Computed values

adatom of S on free-standing monolayer MoS2 (2H) under 2% biaxial compression; HSE06 hybrid DFT; favoured charge state q for EF in the middle of the gap 0.00 e; q of the only stable charge state 0.00 e